Si in Fd-3m, cubic, substitutional Ni on the Si site at the interstitial-type Frank partial dislocation, Burgers vector 1/3⟨111⟩, line along ⟨110⟩, fault plane (111), core structure: 5/7 ring, with every atom fourfold, one defect per 15.4 Å of line by DFT-r2SCAN → distance from Ni to its nearest atom (in the bulk, charge -1) 2.25 Å, Löwdin charge of Ni (in the bulk, charge -1) 0.61 e, Hirshfeld moment of Ni (in the bulk, charge -1) 1.00 μB
SiC in P6_3mc, hexagonal, Ni interstitial at the C-core 30° basal Shockley partial dislocation, 4H polytype, Burgers vector 1/3⟨1-100⟩, line along ⟨11-20⟩, glide plane (0001), core structure: glide set, with its core atoms paired along the line, one defect per 12.3 Å of line by DFT-r2SCAN → distance from Ni to its nearest atom (in the bulk, charge 0) 1.98 Å, Löwdin charge of Ni (in the bulk, charge 0) 0.68 e, relaxation volume (in the bulk, charge 0) 8.6 Å³